Computed values

T′-La2CuO4 in I4/mmm, Ti substituting for La, 1 in 10 by N12 -> density of states within about 0.4 eV of the Fermi level 0.097 states/eV per atom
Y2Ir5P2 in P4/mmm, neutral interstitial P, 36-atom supercell by HSE06 -> density of states within about 0.4 eV of the Fermi level 0.190 states/eV per atom
HfVS2Se2, neutral Hf vacancy in a sheet, 36-atom supercell by r²SCAN -> density of states within about 0.4 eV of the Fermi level 0.334 states/eV per atom, spin polarisation near the Fermi level 47.42 %, net spin moment of the cell 3.774 μB, largest spin moment on one atom 1.058 μB
Ti2RhPtGa2 in P-6m2, Nb substituting for Ti, 25% Nb by N12 -> density of states within about 0.4 eV of the Fermi level 0.565 states/eV per atom
Hf2Zr2P3O in Cmmm by r²SCAN -> density of states within about 0.4 eV of the Fermi level 0.495 states/eV per atom, energy of mixing from Zr4P3O and Hf4P3O in the Cmmm structure -11.19 meV/atom
TiTa2NbC4 in R3m, neutral Ti-on-Ta antisite defect (site 2 of 2), 32-atom supercell by r²SCAN -> density of states within about 0.4 eV of the Fermi level 0.315 states/eV per atom
V3S2, Ti atom occupying a vanadium lattice site (13-fold site) in a sheet, 6.67% Ti doping by MS-PBEl -> density of states within about 0.4 eV of the Fermi level 0.681 states/eV per atom
B2 PdAl, Cd atom occupying a Pd lattice site, site fraction 1/16 by r2SCAN-L -> density of states within about 0.4 eV of the Fermi level 0.321 states/eV per atom
Sb8Te3 in R-3m, Nb atom occupying a Sb lattice site (site 2 of 4), 12.5% Nb doping by mBEEF -> density of states within about 0.4 eV of the Fermi level 0.501 states/eV per atom
MgZrRh in Pnma by LDA -> density of states within about 0.4 eV of the Fermi level 0.629 states/eV per atom
MoPt12In3 in P4/mmm by SCAN+rVV10 -> density of states within about 0.4 eV of the Fermi level 0.566 states/eV per atom
purple plague (AuAl2) in Fm-3m, Re substituting for Au, 1 in 16 by LDA (remark: doubtful) -> density of states within about 0.4 eV of the Fermi level 0.378 states/eV per atom
anti-Th3P4-type Y4Sb3, Bi atom occupying a Sb lattice site, site fraction 1/12 by HSE06 -> density of states within about 0.4 eV of the Fermi level 0.795 states/eV per atom
Sc4Ir2PdZn in R-3m by PBEsol -> density of states within about 0.4 eV of the Fermi level 0.565 states/eV per atom
Fe7Ni2 in P-3m1, Cu atom occupying a Ni lattice site, site fraction 1/8 by r²SCAN -> density of states within about 0.4 eV of the Fermi level 0.686 states/eV per atom, spin polarisation near the Fermi level -60.76 %, net spin moment of the cell 82.3 μB, largest spin moment on one atom 2.917 μB
TiIrAl3 in Pm-3m, neutral B interstitial, 30-atom supercell by PBEsol -> density of states within about 0.4 eV of the Fermi level 0.886 states/eV per atom, net spin moment of the cell 0.003 μB, largest spin moment on one atom 0.000 μB, spin polarisation near the Fermi level 8.56 %
LaCu2Sb2S2O4 in Fmmm, Zn substituting for Cu, 1 in 6 by rVV10 -> density of states within about 0.4 eV of the Fermi level 0.332 states/eV per atom
NiCu6Zn in P4/mmm by BEEF-vdW -> density of states within about 0.4 eV of the Fermi level 0.352 states/eV per atom
TiHfTaSe6 in P1, neutral Se vacancy (next to 2 Hf and 1 Ta), 36-atom supercell by rVV10 -> density of states within about 0.4 eV of the Fermi level 0.449 states/eV per atom
La2Ir4GeAs3 in P-4m2 by r²SCAN -> density of states within about 0.4 eV of the Fermi level 0.500 states/eV per atom
Ti4Zr2Co5Rh in I4/mmm by PBEsol -> density of states within about 0.4 eV of the Fermi level 0.911 states/eV per atom, energy of mixing from Ti2ZrCo3 and Ti2ZrRh3 in the P4/mmm structure 8.382 meV/atom
Y2SiS in I41/amd, neutral Y vacancy, 32-atom cell by HSE06 -> density of states within about 0.4 eV of the Fermi level 0.306 states/eV per atom
TiTaMoRu in F-43m, Hf atom occupying a Ta lattice site, site fraction 1/8 by r2SCAN+D3(BJ)-ATM -> density of states within about 0.4 eV of the Fermi level 0.688 states/eV per atom
Ta2MoVS8 in Pmm2, neutral S vacancy (next to 1 Mo and 2 Ta), 24-atom supercell by HSE06+D3(BJ) -> density of states within about 0.4 eV of the Fermi level 0.172 states/eV per atom, spin polarisation near the Fermi level -18.72 %, net spin moment of the cell 5.212 μB, largest spin moment on one atom 1.497 μB